{"compound": "B-Nb₂O₅", "space_group": "C2/c", "system": "Fᵢ center", "method": "DD-RSH-CAM", "remark": "this charge state isn't settled", "distance from the F atom to its nearest neighbour, Nb (charge +5) [Å]": 1.97}